Computed values

amorphous HfO₂ with a surface F density of 6.7 nm⁻², reaction F* + aniline → NHPh* + HF, 1.19 nm² surface unit cell, gas-phase pressure of 10 Pa | transition-state theory on ωB97M-V//r²SCAN+rVV10 (remark: r2SCAN+rVV10 missed its lab check on sticking probabilities; includes a rearrangement of the surface; one patch of a glass that a learned potential made; the slab has a lower form) | log10 of the net rate per site in s⁻¹ at 150 °C, for this reaction in the absence of competing ones: -11.9 | log10 of the net rate per site in s⁻¹ at 250 °C, for this reaction in the absence of competing ones: -7.0 | log10 of the net rate per site in s⁻¹ at 350 °C, for this reaction in the absence of competing ones: -5.2 | log10 of the net rate per site in s⁻¹ at 450 °C, for this reaction in the absence of competing ones: -4.4